Relaxed structures from a DFT study of an In vacancy near the interface of Al2O3 on As-terminated In0.5Ga0.5As(001)

They can include metastable forms and reference structures, such as a clean host or a free molecule. Learned potentials proposed many of the starting structures, and made any amorphous part.

A periodic cell (Al58As56Ga24H4In23O81, charge +1), relaxed in r2SCAN:
246
Lattice="11.849 0 0 0 11.7451 0 -0.5169 -0.4714 31.2563" pbc="T T T"
As 0.904 0.703 0.226
As 4.127 4.752 0.183
As 7.945 2.055 0.268
As 8.113 7.689 0.328
As 10.643 4.801 0.442
H 5.294 5.699 0.4
As 0.629 6.482 0.582
As 3.413 9.307 0.65
As 9.649 9.578 0.846
In 11.797 2.715 1.572
In 5.577 2.845 1.588
In 5.761 8.729 1.584
Ga 2.563 11.396 1.645
Ga 8.564 0.002 1.788
Ga 8.895 5.818 1.845
Ga 2.657 5.746 1.9
In 11.674 8.438 2.212
As 4.072 1.215 3.043
As 7.196 4.374 2.987
As 10.098 1.421 3.157
As 1.591 3.994 3.226
As 4.164 7.235 3.218
As 7.25 10.184 3.222
As 1.336 10.176 3.467
As 9.86 6.891 3.834
Ga 8.609 2.942 4.434
In 5.745 0.002 4.684
In 5.706 5.743 4.688
Ga 2.871 8.729 4.744
Ga 2.906 2.657 4.781
Ga 8.571 8.791 4.848
In 11.614 0.074 4.884
In 0.377 5.522 4.883
As 9.808 4.926 5.564
As 7.417 1.471 6.077
As 4.208 4.235 6.167
As 7.106 7.371 6.197
As 10.021 10.233 6.213
As 4.124 10.312 6.17
As 1.581 7.287 6.277
As 1.382 1.568 6.416
Ga 8.588 5.971 7.575
In 11.673 8.742 7.622
Ga 2.756 -0.04 7.706
Ga 8.781 0.049 7.688
In 5.805 2.814 7.65
Ga 2.834 5.656 7.693
In 5.634 8.853 7.746
As 10.291 1.661 8.729
As 1.326 4.029 8.751
As 7.409 4.345 9.031
As 4.226 1.337 9.133
As 4.139 7.208 9.1
As 10.076 7.246 9.055
As 1.415 10.188 9.116
As 7.386 10.253 9.073
In 11.582 0.068 10.374
Ga 8.842 2.791 10.39
Ga 2.758 2.87 10.427
In 11.642 5.577 10.377
In 5.814 -0.114 10.643
In 5.768 5.768 10.556
Ga 2.751 8.641 10.552
Ga 8.73 8.762 10.551
As 1.405 1.41 11.912
As 1.347 7.099 11.891
As 10.134 10.256 11.947
As 7.44 1.461 11.963
As 10.102 4.203 11.981
As 4.144 4.265 11.979
As 7.358 7.26 11.982
As 4.196 10.061 11.967
Ga 2.797 -0.122 13.243
Ga 8.797 0.014 13.437
Ga 2.687 5.678 13.427
Ga 8.699 5.726 13.369
In -0.189 8.666 13.398
In -0.132 2.802 13.548
In 5.817 2.865 13.491
In 5.772 8.659 13.572
As 4.166 1.261 14.73
As 1.458 10.228 14.732
As 10.014 7.157 14.821
As 7.452 10.291 14.841
As 4.03 7.114 14.873
As 7.35 4.425 15.007
As 10.158 1.358 15.103
As 1.412 4.258 15.094
Ga 2.881 8.863 16.214
In 5.645 -0.191 16.324
Ga 8.802 8.788 16.27
Ga 2.811 2.533 16.36
Ga 8.72 2.937 16.44
In 5.534 5.725 16.531
In 11.555 5.794 16.451
In -0.072 -0.243 16.55
As 0.786 7.988 17.456
As 6.609 7.974 17.476
H 8.437 0.335 17.72
As 2.14 0.577 17.723
As 7.33 1.374 17.741
As 4.57 3.535 17.716
As 4.687 9.603 17.807
As 10.665 9.47 17.878
As 10.003 4.526 18.219
H 1.121 7.714 18.909
Al 3.023 3.959 19.417
O 9.627 -0.244 19.726
O 1.418 4.673 19.74
Al -0.155 3.757 19.844
O 6.887 5.906 19.808
O 0.003 1.968 19.93
Al 6.927 7.852 19.885
Al 1.578 1.057 20.03
Al 8.644 5.719 19.959
Al 7.462 1.754 20.176
O 6.948 9.626 20.166
O 4.536 0.345 20.312
O 8.784 7.495 20.389
Al 10.411 1.06 20.48
O 9.133 2.341 20.507
O 3.83 5.165 20.549
Al 8.35 10.674 20.497
O 2.758 2.484 20.572
Al 5.654 10.833 20.641
O 6.086 2.79 20.708
Al 4.488 1.954 20.771
O 7.151 0.176 20.946
Al 5.483 5.756 20.861
Al 2.14 5.843 21.031
O 5.462 7.525 21.07
O 1.146 -0.111 21.247
O 2.647 7.522 21.405
O 11.154 3.868 21.575
O 8.75 4.969 21.592
O 0.393 6.401 21.588
Al 9.854 8.25 21.654
O -0.297 8.904 21.831
O 9.134 9.876 21.87
Al 9.34 3.33 22.002
Al 4.157 8.323 22.007
O 4.761 10.039 22.026
O 10.505 0.753 22.265
Al 0.664 10.418 22.348
O 6.244 5.137 22.394
Al 1.092 7.866 22.374
O 4.393 2.664 22.498
Al 6.174 3.336 22.456
O 1.985 4.769 22.498
O 7.798 2.568 22.643
Al 0.181 5.001 22.615
Al 2.714 3.223 22.803
Al 7.928 5.905 22.912
O 9.293 7.169 22.986
O 1.947 9.414 23.02
Al 9.743 10.859 23.203
Al 11.412 1.848 23.336
O 1.246 2.414 23.331
Al 4.808 10.983 23.587
O 5.899 0.76 23.733
O 10.106 3.011 23.665
O 4.113 7.725 23.717
O 11.421 10.742 23.803
O 8.489 0.029 24.015
Al 7.486 1.484 24.004
O 3.547 0.517 24.132
O 1.241 7.315 24.078
O 7.093 7.067 24.225
O 6.107 3.165 24.31
O -0.4 5.179 24.311
Al 4.645 1.944 24.441
O 8.316 4.863 24.383
O 6.153 10.032 24.393
O 9.071 9.442 24.527
O 3.224 3.303 24.637
Al 8.814 7.721 24.623
Al 2.589 8.579 24.553
Al 5.401 7.191 24.788
Al 9.961 4.3 24.893
O 3.779 9.969 24.856
O -0.063 1.402 25.029
Al 7.741 10.456 24.982
Al 6.684 4.632 25.109
Al 1.506 2.379 25.236
O 5.12 5.488 25.28
Al 0.819 6.104 25.305
Al -0.141 -0.297 25.395
Al 3.025 -0.302 25.677
O 7.905 1.666 25.803
Al 3.609 4.621 25.818
O 2.467 5.891 25.94
O 1.352 10.737 25.933
O 9.555 6.977 25.98
Al 5.335 9.851 26.002
O 2.455 1.293 26.297
O 4.947 1.969 26.269
O 0.964 3.665 26.269
O 5.341 8.092 26.328
O 2.24 8.435 26.315
O 9.863 3.458 26.444
O 10.31 0.012 26.49
Al 9.545 1.658 26.585
O 7.135 10.246 26.621
Al 6.566 2.324 26.766
O 6.828 4.09 26.758
O 0.3 6.707 26.895
O 4.417 11.1 26.896
Al 10.597 7.534 27.252
O 11.145 9.235 27.282
Al 1.138 9.547 27.337
Al 3.501 2.033 27.541
O 3.507 3.854 27.459
Al 2.142 6.982 27.468
Al 1.091 3.648 28.002
Al 10.628 10.81 28.006
Al 5.21 7.613 28.059
O 3.831 6.521 28.241
Al 9.691 3.7 28.286
Al 7.696 10.012 28.295
O 9.388 1.921 28.361
O 6.911 2.011 28.434
Al 6.759 4.838 28.355
O 0.473 11.12 28.379
O 6.589 6.572 28.459
O 8.393 8.459 28.46
O 1.854 2.126 28.64
O 11.341 4.093 28.719
O 1.666 5.29 28.731
O 1.773 8.438 28.659
Al 4.753 11.208 28.66
O 8.468 4.899 28.779
O 4.701 9.143 28.813
O 9.063 11.099 28.762
O 4.455 1.33 28.904
O 10.35 6.747 28.854
Al 3.611 4.893 28.972
O 6.547 11.168 29.035
Al 8.444 6.84 29.126
Al 8.02 0.801 29.215
O 5.427 4.083 29.221
O 2.982 11.031 29.217
Al 1.556 0.448 29.357
Al -0.096 5.719 29.391
Al 3.049 9.265 29.595
Al 5.674 2.343 29.69
H 9.802 9.198 30.748

A periodic cell (Al58As56Ga24H4In23O81, charge +1), relaxed in r2SCAN:
246
Lattice="11.849 0 0 0 11.7451 0 -0.5169 -0.4714 31.2563" pbc="T T T"
As 0.896 0.722 0.247
As 4.126 4.716 0.244
As 7.954 2.068 0.264
As 8.145 7.721 0.315
As 10.624 4.834 0.443
H 5.215 5.761 0.438
As 0.639 6.501 0.539
As 3.459 9.366 0.679
As 9.635 9.679 0.714
In 11.772 2.748 1.607
In 5.816 8.745 1.554
In 5.73 2.943 1.705
Ga 2.619 11.483 1.654
Ga 8.547 0.01 1.781
Ga 2.579 5.705 1.934
Ga 9.004 5.921 1.943
In 11.694 8.578 2.017
As 4.077 1.338 3.015
As 10.065 1.403 3.172
As 7.356 4.438 3.191
As 4.135 7.233 3.16
As 7.267 10.172 3.229
As 1.403 4.095 3.341
As 1.361 10.197 3.381
As 10.163 7.185 3.648
In 5.615 11.672 4.594
Ga 8.66 2.832 4.659
In 5.634 5.751 4.719
Ga 2.78 8.672 4.695
In 11.665 0.047 4.813
Ga 2.774 2.668 4.752
Ga 8.69 8.77 4.784
In 11.716 5.466 4.975
As 7.216 1.388 6.066
As 7.273 7.242 6.115
As 4.093 10.216 6.128
As 4.06 4.279 6.216
As 1.413 7.211 6.188
As 10.016 10.278 6.195
As 1.283 1.594 6.35
As 9.988 4.037 6.421
Ga 2.685 -0.015 7.542
Ga 8.692 0.09 7.584
In 5.705 2.847 7.635
Ga 8.574 5.726 7.606
In 11.642 8.746 7.577
In 5.821 8.865 7.56
Ga 2.852 5.913 7.674
As 10.131 1.773 8.684
As 9.886 7.342 8.971
As 4.282 7.367 9.009
As 1.391 10.224 9.033
As 4.046 1.432 9.094
As 7.228 4.349 9.128
As 7.332 10.362 9.055
As 1.619 4.918 9.651
In 11.641 0.148 10.285
Ga 8.666 2.78 10.386
Ga 2.807 8.705 10.415
In 11.119 5.695 10.49
Ga 8.619 8.834 10.506
In 5.662 -0.045 10.555
In 5.677 5.843 10.6
Ga 2.835 2.941 10.663
As 1.561 6.798 11.553
As 10.127 10.3 11.837
As 1.36 1.454 11.948
As 4.151 10.08 11.945
As 7.381 1.372 11.959
As 7.317 7.305 11.996
As 9.904 4.117 12.086
As 4.291 4.239 12.144
Ga 2.767 -0.129 13.232
In 11.612 8.663 13.3
Ga 8.791 -0.025 13.421
Ga 8.591 5.72 13.4
Ga 2.734 5.6 13.451
In -0.18 2.816 13.59
In 5.918 2.793 13.6
In 5.737 8.69 13.567
As 4.146 1.236 14.733
As 1.425 10.171 14.669
As 10.01 7.135 14.767
As 7.431 10.293 14.846
As 3.984 7.139 14.857
As 10.107 1.35 15.106
As 1.393 4.25 15.11
As 7.336 4.436 15.101
Ga 8.789 8.772 16.242
Ga 2.846 8.86 16.215
In 5.627 -0.199 16.344
Ga 2.788 2.497 16.364
In 11.538 5.796 16.448
Ga 8.714 2.934 16.503
In 5.468 5.737 16.529
In -0.128 11.464 16.507
As 0.753 7.991 17.454
As 6.582 7.961 17.466
H 8.409 0.32 17.744
As 2.093 0.506 17.668
As 4.546 3.544 17.684
As 7.306 1.364 17.776
As 4.655 9.586 17.796
As 10.622 9.454 17.867
As 10.006 4.524 18.232
H 1.083 7.709 18.906
Al 3.02 3.948 19.404
O 9.632 -0.246 19.73
O 1.418 4.665 19.745
O 6.881 5.9 19.805
O 0 1.96 19.912
Al -0.149 3.748 19.858
Al 6.919 7.847 19.881
Al 1.565 1.026 19.984
Al 8.636 5.713 19.968
Al 7.453 1.745 20.217
O 6.948 9.624 20.159
O 4.554 0.318 20.315
O 2.766 2.428 20.439
O 8.779 7.489 20.385
Al 10.413 1.059 20.488
O 9.13 2.337 20.516
O 3.827 5.151 20.542
Al 8.358 10.664 20.499
O 6.056 2.766 20.719
Al 5.673 10.825 20.683
Al 4.457 1.925 20.782
Al 5.476 5.749 20.859
O 7.166 0.161 20.982
Al 2.142 5.83 21.034
O 5.456 7.52 21.066
O 1.14 -0.128 21.22
O 2.647 7.509 21.407
O 11.157 3.853 21.587
O 8.743 4.962 21.598
O 0.392 6.389 21.592
Al 9.854 8.237 21.655
O -0.295 8.891 21.825
O 9.139 9.865 21.87
Al 9.334 3.324 22.014
Al 4.153 8.312 22.017
O 4.764 10.026 22.045
O 10.513 0.759 22.272
Al 0.665 10.409 22.339
O 6.231 5.128 22.39
Al 1.092 7.856 22.377
O 4.343 2.665 22.491
Al 6.146 3.327 22.461
O 1.987 4.772 22.512
O 7.78 2.563 22.639
Al 0.178 4.996 22.628
Al 2.719 3.263 22.92
Al 7.915 5.896 22.92
O 9.29 7.157 22.984
O 1.948 9.406 23.019
Al 9.74 10.848 23.209
Al 11.409 1.854 23.352
O 1.246 2.429 23.37
Al 4.799 10.973 23.605
O 5.888 0.758 23.725
O 10.096 3.012 23.678
O 4.11 7.714 23.724
O 11.42 10.729 23.797
O 8.483 0.023 24.011
Al 7.478 1.476 24.004
O 1.237 7.311 24.083
O 3.542 0.508 24.154
O 7.09 7.07 24.216
O 6.085 3.157 24.307
O -0.4 5.171 24.323
O 8.3 4.853 24.39
O 6.149 10.032 24.403
Al 4.645 1.924 24.474
O 9.069 9.437 24.526
Al 8.813 7.715 24.62
Al 2.584 8.572 24.565
O 3.239 3.302 24.687
Al 5.402 7.185 24.796
Al 9.952 4.304 24.91
O 3.776 9.957 24.867
O -0.069 1.379 25.036
Al 7.74 10.452 24.988
Al 6.674 4.61 25.125
Al 1.486 2.353 25.28
O 5.122 5.483 25.294
Al 0.812 6.108 25.318
Al -0.148 -0.322 25.398
Al 3.022 -0.319 25.699
O 7.897 1.658 25.803
Al 3.618 4.623 25.865
O 1.349 10.719 25.937
O 2.459 5.877 25.951
O 9.569 6.957 25.96
Al 5.338 9.842 26.018
O 2.456 1.276 26.321
O 4.95 1.945 26.288
O 0.955 3.643 26.297
O 5.344 8.082 26.335
O 2.239 8.418 26.328
O 10.302 -0.002 26.489
O 9.855 3.449 26.452
Al 9.538 1.648 26.593
O 7.135 10.243 26.624
Al 6.566 2.303 26.789
O 6.813 4.07 26.772
O 0.293 6.702 26.907
O 4.416 11.087 26.909
Al 10.581 7.528 27.257
O 11.145 9.228 27.28
Al 1.138 9.532 27.352
O 3.518 3.838 27.488
Al 2.138 6.96 27.491
Al 3.5 2.018 27.573
Al 1.092 3.634 28.029
Al 10.629 10.801 28.009
Al 5.209 7.597 28.068
Al 9.691 3.686 28.304
O 3.835 6.499 28.252
Al 7.702 9.995 28.293
O 9.387 1.906 28.366
Al 6.755 4.824 28.372
O 8.408 8.438 28.408
O 0.473 11.109 28.386
O 6.91 1.998 28.452
O 6.589 6.559 28.461
O 1.859 2.112 28.658
O 11.341 4.078 28.731
O 1.672 5.28 28.729
O 1.775 8.423 28.675
Al 4.754 11.195 28.678
O 8.465 4.887 28.778
O 10.344 6.732 28.85
O 4.702 9.129 28.815
O 9.061 11.089 28.759
O 4.462 1.315 28.927
Al 3.62 4.875 29.012
O 6.551 11.147 29.041
Al 8.447 6.831 29.128
Al 8.016 0.786 29.229
O 5.428 4.074 29.249
O 2.978 11.016 29.221
Al 1.55 0.435 29.38
Al -0.096 5.71 29.391
Al 3.055 9.249 29.609
Al 5.68 2.33 29.727
H 9.604 9.372 30.554

A periodic cell (Al58As56Ga24H4In23O81, charge +3), relaxed in r2SCAN:
246
Lattice="11.849 0 0 0 11.7451 0 -0.5169 -0.4714 31.2563" pbc="T T T"
As 7.965 2.05 0.245
As 4.107 4.703 0.231
As 0.889 0.669 0.297
As 10.598 4.787 0.343
As 0.562 6.497 0.277
As 8.343 7.746 0.264
H 5.165 5.777 0.436
As 9.772 9.742 0.707
As 3.746 9.43 0.991
In 6.244 8.908 1.369
In 11.782 2.781 1.582
In 5.717 2.965 1.635
Ga 2.4 5.721 1.728
Ga 8.614 0.069 1.779
Ga 9.092 5.883 1.924
Ga 2.525 11.586 1.87
In 11.736 8.468 1.976
As 3.806 7.542 2.751
As 4.099 1.405 3.022
As 7.357 4.475 3.093
As 10.063 1.51 3.164
As 1.388 4.159 3.3
As 7.385 10.245 3.262
As 1.219 10.224 3.407
As 10.208 7.14 3.67
In 5.733 5.938 4.565
In 5.6 11.674 4.553
Ga 2.8 2.778 4.704
Ga 8.603 2.879 4.652
Ga 2.666 8.764 4.677
In 11.641 0.2 4.828
Ga 8.802 8.819 4.775
In 11.733 5.421 5.061
As 7.135 1.459 6.007
As 4.066 4.506 6.046
As 7.311 7.366 6.083
As 4.072 10.244 6.081
As 1.384 7.269 6.186
As 10.036 10.385 6.186
As 1.32 1.722 6.321
As 9.94 3.966 6.542
Ga 2.704 0.085 7.469
Ga 8.647 0.21 7.501
In 5.663 3.015 7.53
In 5.834 8.972 7.535
Ga 8.541 5.796 7.609
In 11.637 8.839 7.576
Ga 2.871 6.035 7.663
As 10.079 1.985 8.525
As 9.868 7.434 8.931
As 4.042 1.566 9.006
As 4.297 7.486 8.988
As 1.412 10.333 8.969
As 7.336 10.492 9.016
As 7.141 4.48 9.097
As 1.622 5.015 9.595
In -0.136 0.256 10.265
Ga 8.627 2.96 10.32
Ga 2.811 8.819 10.388
In 5.653 0.095 10.501
In 11.135 5.847 10.495
Ga 8.611 8.94 10.467
Ga 2.846 3.061 10.605
In 5.643 5.973 10.623
As 1.586 6.875 11.485
As 10.12 10.426 11.774
As 7.399 1.487 11.89
As 1.378 1.592 11.919
As 4.162 10.198 11.897
As 9.903 4.226 12.033
As 7.326 7.416 11.974
As 4.285 4.323 12.126
Ga 2.773 -0.031 13.2
In 11.578 8.807 13.319
Ga 8.778 0.076 13.388
Ga 2.721 5.68 13.433
Ga 8.587 5.809 13.382
In 5.73 8.791 13.542
In -0.202 2.916 13.568
In 5.929 2.878 13.575
As 1.441 10.27 14.644
As 4.154 1.319 14.708
As 3.983 7.223 14.818
As 10.008 7.213 14.754
As 7.429 10.379 14.818
As 10.098 1.429 15.073
As 1.381 4.332 15.088
As 7.339 4.513 15.084
Ga 8.775 8.846 16.23
Ga 2.846 8.929 16.196
In 5.619 -0.132 16.332
Ga 2.783 2.572 16.346
In -0.137 -0.204 16.482
Ga 8.71 2.999 16.499
In 5.449 5.805 16.505
In 11.529 5.859 16.459
As 0.753 8.065 17.425
As 6.585 8.005 17.463
As 2.09 0.566 17.64
H 8.409 0.369 17.712
As 4.53 3.615 17.669
As 7.306 1.413 17.761
As 10.621 9.528 17.84
As 4.661 9.639 17.779
As 10.019 4.534 18.237
H 1.1 7.808 18.877
Al 3.008 3.938 19.422
O 9.592 -0.269 19.732
O 1.402 4.643 19.788
O 6.858 5.883 19.816
O -0.012 1.928 19.931
Al -0.159 3.72 19.889
Al 6.895 7.817 19.893
Al 1.561 1 19.988
Al 8.617 5.689 19.976
Al 7.437 1.722 20.214
O 6.917 9.587 20.189
O 4.509 0.271 20.336
O 2.762 2.406 20.443
O 8.768 7.463 20.38
Al 10.393 1.026 20.486
O 9.117 2.309 20.524
Al 8.327 10.633 20.507
O 3.809 5.114 20.587
O 6.029 2.73 20.729
Al 5.638 10.786 20.697
Al 4.438 1.877 20.805
Al 5.458 5.716 20.88
O 7.133 0.135 20.971
Al 2.12 5.787 21.09
O 5.429 7.484 21.093
O 1.149 -0.176 21.215
O 2.612 7.461 21.473
O 11.149 3.81 21.625
O 8.722 4.921 21.602
O 0.368 6.335 21.677
Al 9.84 8.2 21.655
O -0.304 8.846 21.841
O 9.127 9.829 21.869
Al 9.321 3.288 22.025
Al 4.125 8.262 22.058
O 4.735 9.978 22.068
O 10.505 0.709 22.272
Al 0.673 10.36 22.335
O 6.215 5.083 22.413
O 4.33 2.597 22.519
Al 6.129 3.281 22.473
Al 1.054 7.804 22.453
O 7.765 2.524 22.648
O 1.981 4.728 22.568
Al 0.171 4.933 22.698
Al 2.71 3.21 22.94
Al 7.897 5.846 22.932
O 9.261 7.113 22.976
O 1.929 9.354 23.071
Al 9.751 10.823 23.186
Al 11.402 1.804 23.355
O 1.241 2.371 23.383
Al 4.782 10.91 23.623
O 5.884 0.69 23.734
O 10.083 2.957 23.695
O 4.08 7.663 23.775
O 11.42 10.678 23.796
O 8.477 -0.036 23.998
Al 7.477 1.416 23.995
O 3.532 0.429 24.191
O 1.156 7.302 24.197
O 6.065 3.097 24.327
O 7.08 7.017 24.257
O 8.28 4.803 24.409
O 11.441 5.108 24.402
O 6.125 9.962 24.423
Al 4.638 1.85 24.478
O 9.066 9.386 24.544
Al 8.817 7.666 24.612
Al 2.553 8.522 24.622
O 3.23 3.221 24.713
Al 5.389 7.14 24.83
Al 9.926 4.242 24.93
O 3.766 9.889 24.922
O -0.071 1.307 25.035
Al 7.727 10.396 24.966
Al 6.643 4.56 25.131
Al 1.49 2.267 25.294
O 5.088 5.436 25.323
Al 0.721 6.098 25.442
Al -0.138 11.348 25.397
Al 3.007 11.344 25.739
O 7.924 1.598 25.791
Al 3.578 4.56 25.874
O 9.653 6.922 25.916
O 2.393 5.801 26.004
Al 5.33 9.791 26.046
O 1.338 10.619 25.975
O 4.966 1.8 26.292
O 2.448 1.185 26.358
O 0.972 3.52 26.355
O 5.349 8.035 26.39
O 2.229 8.326 26.41
O 10.354 -0.046 26.537
O 9.845 3.392 26.473
Al 9.561 1.593 26.592
O 7.134 10.226 26.621
Al 6.578 2.219 26.761
O 6.784 3.994 26.775
O 4.354 10.94 27.025
O 0.249 6.596 27.163
Al 10.355 7.623 27.346
O 11.172 9.2 27.36
Al 1.158 9.447 27.426
O 3.576 3.73 27.477
Al 2.201 6.869 27.545
Al 3.541 1.912 27.569
Al 1.113 3.495 28.077
Al 5.222 7.516 28.103
Al 10.707 10.799 28.059
O 8.537 8.338 28.209
Al 7.769 9.918 28.246
Al 9.702 3.62 28.323
O 3.878 6.396 28.269
O 9.413 1.833 28.383
O 6.921 1.866 28.419
Al 6.75 4.74 28.371
O 6.618 6.497 28.491
O 0.57 11.026 28.467
O 1.915 2.005 28.727
O 11.359 4.045 28.691
O 1.755 5.146 28.714
O 8.45 4.8 28.776
O 1.819 8.322 28.781
O 9.105 11.007 28.781
Al 4.777 11.068 28.773
O 10.248 6.668 28.852
O 4.475 1.194 28.952
Al 3.636 4.756 28.997
Al -0.043 5.772 28.988
O 4.715 8.976 28.976
Al 8.43 6.747 29.086
O 6.589 10.991 29.081
Al 8.057 0.71 29.224
O 5.448 3.971 29.265
Al 1.634 0.344 29.483
O 3.059 10.869 29.511
Al 5.712 2.224 29.695
Al 3.086 9.08 29.75
H 9.769 9.415 30.555

A periodic cell (Al58As56Ga24H4In23O81, charge +3), relaxed in r2SCAN:
246
Lattice="11.849 0 0 0 11.7451 0 -0.5169 -0.4714 31.2563" pbc="T T T"
As 7.964 2.04 0.248
As 4.108 4.696 0.234
As 0.899 0.659 0.303
As 10.624 4.792 0.344
As 0.574 6.513 0.286
As 8.34 7.746 0.261
H 5.171 5.765 0.44
As 9.769 9.739 0.711
As 3.744 9.43 0.994
In 6.246 8.913 1.376
In 11.801 2.776 1.582
In 5.713 2.96 1.647
Ga 2.408 5.722 1.735
Ga 8.615 0.063 1.784
Ga 9.103 5.88 1.909
Ga 2.526 11.576 1.885
In 11.724 8.476 2.006
As 3.812 7.546 2.758
As 4.106 1.384 3.051
As 7.386 4.461 3.073
As 10.07 1.513 3.165
As 1.392 4.16 3.306
As 7.384 10.244 3.276
As 1.222 10.235 3.442
As 10.178 7.139 3.678
In 5.811 5.963 4.533
In 5.607 11.654 4.597
Ga 2.862 2.832 4.702
Ga 8.614 2.875 4.66
Ga 2.659 8.743 4.696
Ga 8.789 8.825 4.809
In 11.606 0.204 4.86
In 11.718 5.427 5.051
As 7.169 1.43 6.019
As 4.173 4.504 5.985
As 7.314 7.371 6.141
As 4.07 10.21 6.107
As 1.401 7.229 6.185
As 10.047 10.366 6.226
As 1.417 1.688 6.338
As 9.95 3.956 6.532
In 5.702 2.991 7.531
Ga 2.77 0.037 7.562
Ga 8.639 0.163 7.553
Ga 2.791 5.808 7.62
Ga 8.598 5.802 7.647
In 11.646 8.785 7.589
In 5.726 8.855 7.64
As 10.1 1.942 8.542
As 1.347 4.182 8.769
As 4.175 1.458 9.024
As 10.02 7.303 9.012
As 4.107 7.35 9.034
As 1.402 10.3 8.994
As 7.363 10.357 9.024
As 7.166 4.475 9.101
In -0.151 0.19 10.321
Ga 8.688 2.992 10.34
Ga 2.772 2.986 10.392
In 11.62 5.713 10.366
In 5.763 0.019 10.546
Ga 2.727 8.79 10.489
Ga 8.698 8.852 10.48
In 5.619 5.95 10.618
As 1.35 7.232 11.848
As 10.099 10.409 11.828
As 7.408 1.545 11.9
As 1.393 1.577 11.891
As 10.053 4.32 11.926
As 4.173 10.187 11.904
As 4.094 4.357 12.006
As 7.331 7.383 11.957
Ga 2.775 -0.018 13.21
Ga 8.662 5.823 13.337
In 11.617 8.797 13.336
Ga 8.761 0.107 13.384
Ga 2.631 5.773 13.42
In -0.206 2.925 13.518
In 5.817 2.959 13.465
In 5.739 8.778 13.534
As 4.156 1.351 14.694
As 1.466 10.3 14.689
As 4.014 7.205 14.82
As 9.999 7.253 14.775
As 7.426 10.386 14.807
As 7.345 4.505 14.992
As 10.113 1.44 15.051
As 1.352 4.356 15.067
Ga 2.873 8.923 16.194
Ga 8.749 8.853 16.231
In 5.612 -0.117 16.314
Ga 2.777 2.63 16.305
Ga 8.694 3 16.447
In -0.14 -0.16 16.501
In 5.499 5.797 16.481
In 11.505 5.869 16.458
As 0.764 8.067 17.42
As 6.596 8.011 17.47
As 2.093 0.637 17.624
H 8.417 0.375 17.694
As 7.312 1.418 17.74
As 4.54 3.616 17.657
As 10.634 9.543 17.814
As 4.681 9.646 17.781
As 10.008 4.529 18.229
H 1.098 7.824 18.878
Al 3.011 3.939 19.411
O 9.595 -0.275 19.729
O 1.403 4.641 19.781
O 6.86 5.881 19.816
O -0.011 1.926 19.931
Al -0.161 3.72 19.88
Al 6.9 7.813 19.898
Al 1.564 1.005 19.99
Al 8.62 5.685 19.973
Al 7.436 1.722 20.195
O 6.92 9.581 20.196
O 4.502 0.27 20.336
O 2.765 2.41 20.443
O 8.771 7.46 20.38
Al 10.392 1.023 20.483
O 9.116 2.305 20.52
Al 8.326 10.631 20.505
O 3.811 5.111 20.581
O 6.032 2.729 20.724
Al 5.634 10.781 20.684
Al 4.441 1.877 20.802
Al 5.459 5.713 20.879
O 7.129 0.136 20.952
Al 2.121 5.784 21.085
O 5.43 7.48 21.094
O 1.154 -0.18 21.207
O 2.614 7.458 21.472
O 11.15 3.808 21.619
O 8.723 4.919 21.601
O 0.369 6.333 21.674
Al 9.842 8.198 21.655
O -0.302 8.845 21.839
O 9.129 9.829 21.867
Al 9.322 3.285 22.021
Al 4.127 8.26 22.056
O 4.735 9.976 22.063
O 10.508 0.706 22.268
Al 0.677 10.358 22.331
O 6.216 5.08 22.412
O 4.334 2.595 22.517
Al 6.134 3.277 22.47
Al 1.056 7.801 22.451
O 7.769 2.523 22.649
O 1.982 4.725 22.563
Al 0.172 4.93 22.693
Al 2.713 3.208 22.935
Al 7.899 5.843 22.931
O 9.264 7.11 22.976
O 1.932 9.352 23.068
Al 9.755 10.822 23.183
Al 11.405 1.802 23.352
O 1.244 2.368 23.379
Al 4.785 10.908 23.618
O 5.887 0.687 23.732
O 10.087 2.956 23.691
O 4.083 7.66 23.774
O 11.425 10.678 23.793
O 8.48 -0.038 23.996
Al 7.48 1.415 23.994
O 3.535 0.427 24.189
O 1.159 7.3 24.196
O 6.068 3.094 24.326
O 7.082 7.014 24.257
O 8.283 4.8 24.409
O -0.404 5.105 24.399
O 6.127 9.959 24.419
Al 4.641 1.848 24.475
O 9.069 9.383 24.543
Al 8.82 7.663 24.611
Al 2.555 8.52 24.62
O 3.232 3.219 24.71
Al 5.392 7.137 24.828
Al 9.929 4.24 24.927
O 3.769 9.887 24.919
O -0.067 1.306 25.032
Al 7.73 10.393 24.962
Al 6.646 4.556 25.131
Al 1.494 2.265 25.291
O 5.091 5.433 25.323
Al 0.724 6.095 25.44
Al -0.134 11.347 25.395
Al 3.01 11.342 25.737
O 7.927 1.594 25.791
Al 3.58 4.557 25.872
O 9.658 6.919 25.916
O 2.396 5.798 26.003
Al 5.332 9.788 26.042
O 1.341 10.617 25.974
O 4.969 1.797 26.291
O 2.451 1.183 26.356
O 0.975 3.517 26.354
O 5.351 8.033 26.388
O 2.232 8.324 26.409
O 10.359 -0.048 26.535
O 9.847 3.39 26.47
Al 9.564 1.591 26.591
O 7.137 10.223 26.617
Al 6.581 2.215 26.762
O 6.788 3.99 26.776
O 4.357 10.936 27.023
O 0.253 6.594 27.163
Al 10.36 7.62 27.346
O 11.176 9.197 27.359
Al 1.162 9.445 27.425
O 3.578 3.727 27.476
Al 2.204 6.867 27.543
Al 3.544 1.909 27.567
Al 1.116 3.493 28.076
Al 5.224 7.513 28.101
Al 10.71 10.796 28.057
O 8.54 8.335 28.206
Al 7.773 9.915 28.242
Al 9.705 3.618 28.32
O 3.88 6.393 28.268
O 9.416 1.831 28.382
O 6.923 1.864 28.421
Al 6.753 4.737 28.371
O 6.62 6.494 28.489
O 0.573 11.024 28.468
O 1.917 2.002 28.726
O 11.362 4.044 28.69
O 1.758 5.142 28.716
O 8.453 4.798 28.777
O 1.822 8.321 28.78
O 9.108 11.004 28.778
Al 4.78 11.065 28.77
O 10.252 6.667 28.853
O 4.477 1.191 28.95
Al 3.638 4.752 28.997
Al -0.039 5.77 28.991
O 4.717 8.972 28.977
Al 8.433 6.745 29.083
O 6.592 10.987 29.078
Al 8.059 0.706 29.224
O 5.451 3.968 29.267
Al 1.637 0.341 29.483
O 3.062 10.867 29.51
Al 5.713 2.22 29.696
Al 3.089 9.079 29.75
H 9.772 9.422 30.563
